{"compound": "Y8CuP5S3", "space_group": "P63/mmc", "system": "(0001) surface", "method": "r2SCAN", "WF [eV]": 4.37}